DFT results

- indium gallium oxide (amorphous, 3 In per 1 Ga), Ga atom (bonded to 4 O at 1.82 to 1.87 Å), defect-free, quenched sample 6: HSE06 on r2SCAN geometries (remark: such values missed their lab check; a learned potential made the glass) quadrupole coupling C_Q of ⁷¹Ga -6.3 MHz
- gallium zinc oxide (amorphous, 5 Ga per 1 Zn), Ga atom (bonded to 4 O; 3.29 Å from the defect) at interstitial H (charge -1; as a hydroxyl; nearest metals Ga at 2.5 Å, Zn at 2.6 Å, Ga at 2.7 Å, Zn at 2.8 Å and Ga at 3.0 Å): HSE06 on r2SCAN geometries (remark: such values missed their lab check; a learned potential made the glass; metals trap two of the electrons) quadrupole coupling C_Q of ⁷¹Ga 16.8 MHz
- non-crystalline In–Ga–Zn oxide with [In]:[Ga]:[Zn] = 4:1:1, Ga atom (bonded to 4 O; 2.81 Å from the defect) at interstitial H (charge +1; as a hydroxyl; nearest metals In at 2.4 Å, In at 2.6 Å, In at 2.7 Å, Ga at 2.8 Å and Ga at 2.8 Å): HSE06 on r2SCAN geometries (remark: such values missed their lab check; a learned potential made the glass; includes a lasting rearrangement of the glass) quadrupole coupling C_Q of ⁷¹Ga -30.6 MHz
- non-crystalline In–Ga–Zn oxide with [In]:[Ga]:[Zn] = 1:4:1, Ga atom (bonded to 4 O and 1 H; to 4 O without the defect; 2.12 Å from the defect) at interstitial H (charge -1; as H on metal; nearest metals Ga at 1.6 Å, Ga at 2.1 Å, In at 3.1 Å, Ga at 3.3 Å and Ga at 3.4 Å): LAK on r2SCAN geometries (remark: such values missed their lab check; a learned potential made the glass; usually not the lowest form at this charge; includes a lasting rearrangement of the glass) quadrupole coupling C_Q of ⁷¹Ga 24.4 MHz
- indium gallium oxide (amorphous, 1 In per 5 Ga), Ga atom (bonded to 4 O at 1.82 to 1.94 Å), defect-free, quenched sample 8: r²SCAN (remark: such values missed their lab check; a learned potential made the glass) quadrupole coupling C_Q of ⁷¹Ga 15.3 MHz, field-gradient asymmetry η 0.51
- gallium zinc oxide (amorphous, 2 Ga per 1 Zn), Ga atom (bonded to 4 O; 3.30 Å from the defect) at an O vacancy (charge +2; the missing O was bonded to 3 Ga; nearest metals Ga at 2.7 Å, Ga at 2.7 Å, Ga at 3.3 Å, Zn at 3.3 Å and Ga at 3.3 Å): r²SCAN (remark: such values missed their lab check; a learned potential made the glass) quadrupole coupling C_Q of ⁷¹Ga -19.8 MHz, field-gradient asymmetry η 0.77
- indium gallium oxide (amorphous, 1 In per 2 Ga), Ga atom (bonded to 4 O; to 6 O without the defect; 2.44 Å from the defect) at an O vacancy holding one H (charge -1; as H on metal; the missing O was bonded to 3 Ga; nearest metals Ga at 1.9 Å, Ga at 2.1 Å, Ga at 2.4 Å, Ga at 2.7 Å and Ga at 3.4 Å): r²SCAN (remark: such values missed their lab check; a learned potential made the glass; it may ionize in a larger cell; metals trap two of the electrons, and in HSE06 such forms are almost never as stable as charge +1) quadrupole coupling C_Q of ⁷¹Ga 23.8 MHz, field-gradient asymmetry η 0.53
- non-crystalline In–Ga–Zn oxide with [In]:[Ga]:[Zn] = 1:2:1, Ga atom (bonded to 4 O; 3.26 Å from the defect) at an O vacancy (charge 0; the missing O was bonded to 1 In and 2 Ga; nearest metals Ga at 1.6 Å, Ga at 1.6 Å, In at 2.9 Å, Ga at 3.1 Å and Zn at 3.1 Å): HSE06 on r2SCAN geometries (remark: such values missed their lab check; a learned potential made the glass) quadrupole coupling C_Q of ⁷¹Ga 17.6 MHz
- amorphous Ga-Zn oxide (Ga:Zn = 1:5), Ga atom (bonded to 4 O; 3.08 Å from the defect) at an O vacancy (charge +2; the missing O was bonded to 1 Ga and 3 Zn; nearest metals Zn at 2.2 Å, Zn at 2.4 Å, Zn at 2.8 Å, Ga at 2.9 Å and Ga at 3.1 Å): LAK on r2SCAN geometries (remark: such values missed their lab check; a learned potential made the glass; includes a lasting rearrangement of the glass) quadrupole coupling C_Q of ⁷¹Ga 22.4 MHz
- indium gallium oxide (amorphous, 2 In per 1 Ga), Ga atom (neighbours O at 1.82, 1.85, 2.09 and 2.10 Å; H at 1.55 Å; nearest metal In at 3.20 Å; 1.55 Å from the defect) at an O vacancy holding one H (charge -1; as H on metal; the missing O was bonded to 1 In and 2 Ga; nearest metals Ga at 1.7 Å, Ga at 1.9 Å, In at 1.9 Å, In at 3.2 Å and In at 3.3 Å): HSE06 on r2SCAN geometries (remark: such values missed their lab check; a learned potential made the glass; it may ionize in a larger cell; metals trap two of the electrons, and in HSE06 such forms are almost never as stable as charge +1) quadrupole coupling C_Q of ⁷¹Ga -34.7 MHz, field-gradient asymmetry η 0.78
- a-Ga2O3, Ga atom (bonded to 5 O; 3.85 Å from the defect) at an O vacancy (charge +2; the missing O was bonded to 3 Ga; nearest metals Ga at 2.4 Å, Ga at 2.5 Å, Ga at 2.7 Å, Ga at 3.1 Å and Ga at 3.7 Å): r²SCAN (remark: such values missed their lab check; a learned potential made the glass; includes a lasting rearrangement of the glass) quadrupole coupling C_Q of ⁷¹Ga 10.6 MHz, field-gradient asymmetry η 0.46
- non-crystalline In–Ga–Zn oxide with [In]:[Ga]:[Zn] = 1:3:2, Ga atom (bonded to 4 O; 3.05 Å from the defect) at an O vacancy with one H 3.6 Å away (charge -1; as H on metal; the missing O was bonded to 1 Ga and 3 Zn; the metals nearest to the vacant site are Zn at 1.2 Å, Ga at 1.6 Å, Zn at 2.4 Å, Ga at 3.0 Å and Ga at 3.5 Å): r²SCAN (remark: such values missed their lab check; a learned potential made the glass; metals trap two of the electrons, and in HSE06 such forms are almost never as stable as charge +1) quadrupole coupling C_Q of ⁷¹Ga -18.3 MHz, field-gradient asymmetry η 0.54
- gallium zinc oxide (amorphous, 1 Ga per 1 Zn), Ga atom (bonded to 4 O; 3.60 Å from the defect) at an O vacancy holding one H (charge +1; as H on metal; the missing O was bonded to 2 Ga and 1 Zn; nearest metals Ga at 1.8 Å, Zn at 2.0 Å, Ga at 3.1 Å, Ga at 3.5 Å and Zn at 3.6 Å): HSE06 on r2SCAN geometries (remark: such values missed their lab check; a learned potential made the glass) quadrupole coupling C_Q of ⁷¹Ga 27.2 MHz
- non-crystalline In–Ga–Zn oxide with [In]:[Ga]:[Zn] = 3:1:1, Ga atom (neighbours O at 1.86, 1.96, 1.97 and 2.31 Å; H at 1.55 Å; nearest metal Zn at 2.84 Å; 1.55 Å from the defect) at an O vacancy holding two H (charge 0; as two H on metals; the missing O was bonded to 1 In and 2 Ga; nearest metals Ga at 2.0 Å, Ga at 2.2 Å, In at 2.7 Å, In at 3.4 Å and In at 3.6 Å): r²SCAN (remark: such values missed their lab check; a learned potential made the glass) quadrupole coupling C_Q of ⁷¹Ga -35.2 MHz, field-gradient asymmetry η 0.35
- non-crystalline In–Ga–Zn oxide with [In]:[Ga]:[Zn] = 1:1:2, Ga atom (bonded to 4 O; 2.70 Å from the defect) at an O vacancy (charge +2; the missing O was bonded to 1 Ga and 3 Zn; nearest metals Zn at 2.2 Å, Zn at 2.3 Å, Zn at 2.3 Å, Ga at 2.7 Å and Zn at 3.2 Å): LAK on r2SCAN geometries (remark: such values missed their lab check; a learned potential made the glass) quadrupole coupling C_Q of ⁷¹Ga -23.1 MHz
- non-crystalline In–Ga–Zn oxide with [In]:[Ga]:[Zn] = 2:3:1, Ga atom (bonded to 4 O; 3.08 Å from the defect) at an O vacancy holding one H (charge -1; as H on metal; the missing O was bonded to 1 In, 1 Ga and 1 Zn; nearest metals In at 1.8 Å, Zn at 2.1 Å, Ga at 2.3 Å, In at 3.2 Å and In at 3.3 Å): r²SCAN (remark: such values missed their lab check; a learned potential made the glass; it may ionize in a larger cell; metals trap two of the electrons, and in HSE06 such forms are almost never as stable as charge +1; includes a lasting rearrangement of the glass) quadrupole coupling C_Q of ⁷¹Ga -16.1 MHz, field-gradient asymmetry η 0.88
- a-InGaZnO4, Ga atom (with a share of the trapped electrons; neighbours O at 1.87, 1.89 and 1.90 Å; nearest metal Zn at 2.63 Å; 1.89 Å from the defect) at an O vacancy holding one H (charge -1; as H on metal; the missing O was bonded to 1 Ga and 3 Zn; nearest metals Zn at 1.6 Å, Zn at 1.8 Å, Ga at 1.9 Å, Zn at 2.0 Å and In at 3.4 Å): LAK on r2SCAN geometries (remark: such values missed their lab check; a learned potential made the glass; metals trap two of the electrons, and in HSE06 such forms are almost never as stable as charge +1) quadrupole coupling C_Q of ⁷¹Ga -11.1 MHz, field-gradient asymmetry η 0.58
- non-crystalline In–Ga–Zn oxide with [In]:[Ga]:[Zn] = 1:3:6, Ga atom (bonded to 4 O at 1.80 to 1.87 Å), defect-free, quenched sample 8: HSE06 on r2SCAN geometries (remark: such values missed their lab check; a learned potential made the glass) quadrupole coupling C_Q of ⁷¹Ga 27.0 MHz
- non-crystalline In–Ga–Zn oxide with [In]:[Ga]:[Zn] = 3:2:1, Ga atom (bonded to 4 O; 3.06 Å from the defect) at interstitial H (charge -1; as H on metal; nearest metals Zn at 1.6 Å, In at 1.9 Å, In at 2.8 Å, Ga at 3.1 Å and In at 3.4 Å): HSE06 on r2SCAN geometries (remark: such values missed their lab check; a learned potential made the glass; usually not the lowest form at this charge; includes a lasting rearrangement of the glass) quadrupole coupling C_Q of ⁷¹Ga -13.7 MHz
- amorphous In-Ga oxide (In:Ga = 1:1), Ga atom (bonded to 4 O at 1.85 to 1.91 Å), defect-free, quenched sample 7: r²SCAN (remark: such values missed their lab check; a learned potential made the glass) quadrupole coupling C_Q of ⁷¹Ga 32.7 MHz, field-gradient asymmetry η 0.40